[r2SCAN with HSE06 band edges] Ba3(PO4)2 in R-3m, Eu on Ba's site, site 3a at 0 0 0: E_ZPL (electron capture, initial charge +1) = 4.49 eV, relaxation energy E_rel (electron capture, initial charge +1) = 1.04 eV, mean phonon energy ħω for electron capture at q = +1 = 59 meV, lower bound on the HR factor for electron capture at charge +1 = 17.4, classical electron capture barrier ΔE_b (initial charge +1) = 2.87 eV, peak emission energy E_em for electron capture at charge +1 (if radiative) = 3.45 eV
[hybrid DFT (HSE06)] WN2 in Fd-3m, N vacancy: (+/0) charge transition level above the VBM = 1.38 eV, (+/0) charge transition level below the CBM = 0.00 eV